Compound, Space group, Functional, Incompressibility [GPa]
ScGa₃O₆, "Pna2₁, no. 33", r2SCAN, 153